Formula & Symmetry & Case & Functional & Remark & Heat of formation [eV/atom] \\
\hline
Sc2TaBiO8 & I-4 & - & PBEsol & - & -2.60 \\
BaCaSn$_{2}$O$_{6}$ & P4/mmm & - & r2SCAN & - & -2.43 \\
Co$_{5}$Pd & R32 & - & BLYP & doubtful: it includes the strain energy of another functional's geometry & 0.13 \\
PtAg$_{3}$ & Pm$\bar{3}$m & - & r2SCAN & - & -0.02 \\
LiCuZr$_{4}$S$_{8}$ & F$\bar{4}$3m & - & PBEsol & - & -1.51 \\
Ge2HfN4 & P21/m & - & PET-MAD-S 1.6 (machine-learned potential) & - & -0.66 \\
CuGaAsBr & I2$_{1}$2$_{1}$2$_{1}$ & - & PBE & - & -0.24 \\
TaNb3N4 & P-6m2 & - & PBEsol & - & -1.34 \\
YScO$_{3}$ & P6$_{3}$/mmc & - & PBEsol & - & -3.64 \\
Mn$_{6}$IrPt & P$\bar{6}$m2 & - & vdW-DF-C09 & doubtful: it includes the strain energy of another functional's geometry & -0.22 \\
Cu$_{4}$SbAs & P4mm & - & PBE & - & 0.04 \\
Hf4PtZn & C2/m & - & TPSS & doubtful: it includes the strain energy of another functional's geometry & -0.47 \\
Pb2TiSnO6 & P4/mmm & - & r²SCAN+rVV10 & doubtful: it includes the strain energy of another functional's geometry & -2.18 \\
TaNbN$_{2}$ & Cm & - & PET-OMat-S (machine-learned potential) & - & -1.12 \\
Li$_{7}$Pb$_{2}$ & Cmmm & - & rev-vdW-DF2 & - & -0.30 \\
In6P4SbAs & Cm & - & PBEsol & - & -0.16 \\
Cd$_{2}$SeTe & P$\bar{4}$m2 & - & SevenNet-0 (machine-learned potential) & - & -0.55 \\
TaW2Mo & C2/m & C2/m order with 67% unlike pairs & PBEsol & - & -0.09 \\
RuNi$_{2}$Cd & Fm$\bar{3}$m & - & vdW-DF & - & 0.26 \\
GaAlNP & R3m & - & rev-vdW-DF2 & - & -0.46 \\
LaCuTi$_{2}$O$_{6}$ & P4/mmm & - & r²SCAN+D3(BJ) & - & -2.94 \\
Ag$_{2}$CuSn & Pmm2 & - & r2SCAN & - & 0.09 \\
W$_{4}$SSe$_{7}$ & Pm & - & PBE+D3(BJ) & - & -0.61 \\
W$_{2}$STe$_{3}$ & P3m1 & - & optB88-vdW & - & -0.18 \\
Cd2VO4 & I4/mmm & - & PBE & doubtful: it includes the strain energy of another functional's geometry & -1.40 \\
TaWSSe$_{3}$ & P3m1 & - & r2SCAN & doubtful: it includes the strain energy of another functional's geometry & -0.82 \\
SnGe$_{3}$Se$_{3}$Te & Pm & - & rev-vdW-DF2 & - & -0.25 \\
Th$_{2}$N$_{2}$Te & I4/mmm & - & SevenNet-0+D3(BJ) (machine-learned potential) & - & -1.91 \\
HfZr$_{2}$VS$_{8}$ & P3m1 & - & rev-vdW-DF2 & - & -1.49 \\
FeGaO$_{2}$Cl$_{2}$ & - & two-dimensional structure & LDA & - & -1.51 \\
Ag$_{3}$Co$_{3}$Sn$_{2}$ & R$\bar{3}$m & - & PET-OMat-S (machine-learned potential) & - & 0.21 \\
MnCoPtPd & Pmm2 & - & PBEsol & doubtful: it includes the strain energy of another functional's geometry & -0.11 \\